crystal & case & theory & remark & C_Q(¹⁷O) [MHz] & electric field gradient asymmetry parameter \\
\hline
amorphous In-Ga mixed oxide with a molar In-to-Ga ratio of 2:1 & O atom (neighbours In at 2.05 Å (which has 5 O), In at 2.06 Å (5 O), In at 2.16 Å (6 O); 2.6 Å from the defect) at an O vacancy (charge +2; the missing O was bonded to 4 In; nearest metals In at 2.3 Å, In at 2.4 Å, In at 2.5 Å, In at 2.8 Å and In at 3.0 Å) & r2SCAN & such values missed their lab check; a learned potential made the glass & 4.30 & 0.71 \\